formula; space group; system; functional; remark; E_surf [J/m2]; measured
InSc2N3; Immm; (010) surface plane, thickness t = 9.1 Å; SevenNet-0 (machine-learned potential); -; 0.9; -
umangite (Cu3Se2); -; (100) surface plane, thickness t = 12.5 Å; PET-OMat-S (machine-learned potential); -; 1.0; -
FePd (iron palladium); P6_3/mmc; (10-10) surface plane, thickness t = 7.0 Å; PBEsol; -; 1.8; -
α-molybdenum monoboride; -; (110) surface plane, thickness t = 4.4 Å; PBEsol; doubtful: it includes the strain energy of another functional's geometry; 3.2; -
Ir2Ni; P-3m1; (0001) surface plane, thickness t = 19.2 Å; PET-OMat-S (machine-learned potential); -; 2.0; -
TaMo2SbN2; P4mm; (110) surface plane, thickness t = 4.4 Å; PBEsol; -; 1.1; -
WMoO5; Amm2; (010) surface plane, thickness t = 7.5 Å; PBEsol; -; 0.9; -
ordered InP0.5As0.5; R3m; (11-20) surface plane, thickness t = 8.5 Å; PET-OMAD-S+D3(BJ) (machine-learned potential); -; 0.8; -
FeB-type YNi; -; (010) surface plane, thickness t = 8.2 Å; PBE; -; 1.3; -
VW2Si6; Immm; (110) surface, 8.8 Å film; PET-OMat-S (machine-learned potential); -; 2.1; -
Sr2CuO3 (distrontium cuprate); Immm; (001) surface plane, thickness t = 19.1 Å; PBE; -; 0.6; -
Li2PdH4; I4/mmm; (101) surface plane, thickness t = 3.7 Å; SCAN; doubtful: it includes the strain energy of another functional's geometry; 0.3; -
ordered Sc0.5Al0.5N; P3m1; (11-20) surface plane, thickness t = 10.0 Å; PET-OMAD-S (machine-learned potential); -; 1.5; -
Ni2GeSi; P21/m; (010) surface, 5.0 Å film; PET-OMat-S (machine-learned potential); -; 1.5; -
α-tantalum; -; (001) surface plane, thickness t = 14.8 Å; PET-OMat-S (machine-learned potential); -; 2.5; Ta (Im-3m): mean surface energy = 2.5 J/m² (solid at melting point)
Cu2Sb-type manganese aluminum germanide; -; (001) surface plane, thickness t = 11.7 Å; PBE; doubtful: it includes the strain energy of another functional's geometry; 1.2; -
Pb4Se3Te; C2/m; (100) surface, 14.3 Å film; revPBE; doubtful: it includes the strain energy of another functional's geometry; 0.3; -
theta-tantalum nitride; P-6m2; (11-20) surface plane, thickness t = 10.3 Å; LDA; doubtful: it includes the strain energy of another functional's geometry; 3.6; -
tetragonal SiS2; I-42d; (110) surface, 11.7 Å film; PBE; doubtful: it includes the strain energy of another functional's geometry; 0.6; -
ordered Cd0.5Hg0.5Te; P3m1; (11-20) surface plane, thickness t = 4.6 Å; AM05; -; 0.2; -
TiTaRu2; Fm-3m; (110) surface plane, thickness t = 4.4 Å; PBE; doubtful: it includes the strain energy of another functional's geometry; 2.2; -
GaN (gallium nitride); -; (10-10) surface plane, thickness t = 11.2 Å; revPBE+D3(BJ); doubtful: it includes the strain energy of another functional's geometry; 2.2; -
MgZnSSe; P3m1; (11-20) surface, 6.0 Å film; PBEsol; -; 0.4; -
ordered In0.5Al0.5N; I-42d; (110) surface plane, thickness t = 8.3 Å; PBE; doubtful: it includes the strain energy of another functional's geometry; 1.8; -